Simulation summary

SnY3C in Pm-3m; r²SCAN+SOC; density of states within about 0.2 eV of the Fermi level: 0.439 states/eV per atom
BeCd<sub>2</sub>S<sub>3</sub> in P-3m1, #164; N12-SX; calculated band gap: 1.1 eV
CaMgSi in F-43m, #216; PBEsol+D3(BJ); hole mass (harmonic mean over directions): 0.965 m_e
Li<sub>4</sub>CaBi<sub>2</sub> in R-3m, #166; HSE06 hybrid DFT; calculated band gap: 1.0 eV
TiNiAl<sub>2</sub> in Cmcm, #63; r2SCAN meta-GGA; bulk modulus: 140 GPa
IrNiCu in I4mm; r²SCAN+SOC; volume: 12 Å³/atom
MnAlGe in Pnma, #62; PET-OMat-S (machine-learned potential); lowest optical phonon at the zone centre (negative if imaginary): 111.0 cm⁻¹
GeZr<sub>2</sub>TiO<sub>8</sub> in Cmm2, #35; HSE06 hybrid DFT; volume: 11 Å³/atom
In<sub>4</sub>Al<sub>3</sub>NP<sub>6</sub> in R3m, #160; HISS; mean electron effective mass: 0.24 m_e
Al<sub>7</sub>GaC<sub>2</sub>O<sub>8</sub> in Cm, #8; DFT (PBEsol); transverse speed of sound in a polycrystal: 4.628 km/s; elastic Debye temperature: 659.5 K
Pb3Ge5 in Pmm2; r2SCAN meta-GGA; volume: 29 Å³/atom
Ca3Ga2As4 in C2/c; SCAN (remark: doubtful: it includes the strain energy of another functional's geometry); formation energy: -1.0 eV/atom
AgHg2AlTe4 in I-42m, at 6 GPa; r²SCAN0; calculated smallest direct gap: 2.170 eV
SrCe<sub>3</sub>Hg<sub>4</sub> in Im-3m, #229; DFT (PBEsol); density of states within about 0.4 eV of the Fermi level: 3.726 states/eV per atom; spin polarisation near the Fermi level: 64.92 %; largest spin moment on one atom: 0.935 μB; energy of mixing from CeHg and SrHg in the Pm-3m structure: 22.8 meV/atom
Rb<sub>2</sub>Sc<sub>2</sub>F<sub>4</sub>Br<sub>3</sub>Cl in I4mm, #107, biaxially strained by -4.5% in the (001) plane; r2SCAN meta-GGA; energy relative to the unstrained cell: 46.47 meV/atom; mean in-plane stress, positive in tension: -7.279 GPa
BaSiF<sub>6</sub> in Fm-3m, #225; r2SCAN meta-GGA; lattice constant a: 8.566 Å; density: 2.953 g/cm³; mean distance to the nearest neighbour: 1.806 Å; shortest distance from Si to its first shell of neighbours: 1.694 Å; longest distance from Si to its first shell of neighbours: 1.694 Å; vs lab value: BaSiF6 (rhombohedral, R-3m): density 4.29 g/cm³
Y<sub>2</sub>CuAgC in P4/mmm, #123; MS-PBEl; calculated band gap: 0.0 eV
TaWGe<sub>2</sub>Si<sub>2</sub> in Cmmm, #65; HSE06 hybrid DFT; density of states within about 0.2 eV of the Fermi level: 0.194 states/eV per atom
GaBNAs in P-6m2, #187, biaxially strained by -1% in the (0001) plane; HSE06+D3; volume: 16 Å³/atom
GaAl<sub>2</sub>PSb<sub>2</sub> in P3m1, #156; r2SCAN meta-GGA; lattice constant a: 4.206 Å; lattice constant c: 10.31 Å; density: 4.184 g/cm³; mean distance to the nearest neighbour: 2.517 Å
AlGa3C2O2 in Fmm2; AM05; volume: 12 Å³/atom
MnFeNiGa in F-43m; PBEsol+SOC; density of states within about 0.2 eV of the Fermi level: 0.634 states/eV per atom; largest spin moment on one atom: 2.786 μB; largest orbital moment on one atom, in size: 0.021 μB
Zr8Co2CuNi in P422; PET-OMat-S (machine-learned potential); lowest optical phonon at the zone centre (negative if imaginary): 78.73 cm⁻¹
CuCd2GaS4 in I-4, on the lattice of CuHg2GaS4; HISS; calculated smallest direct gap: 2.440 eV